Calculated properties

Crystal; Case; Theory; Remark; Variation of the valence band offset (VBO), taken as the edge of ZrS2 minus that of the polar layer [eV]; Shift of the ZrS2 conduction band minimum relative to that of the polar layer [eV]; Change in the site-averaged electrostatic potential difference (ZrS2 minus polar layer) [V]
bilayer heterojunction with a ZrS2 top layer and a polar CuInP2Se6 bottom layer; commensurate √3×√3 on 1×1 cells, rotated by 30°, strain applied to the polar layer, as its dipole turns from pointing away from ZrS2 to pointing at it; rev-vdW-DF2 with spin-orbit coupling; "not checked against measurements; rough, as the gap is nearly or fully closed"; -0.256; -0.272; 0.266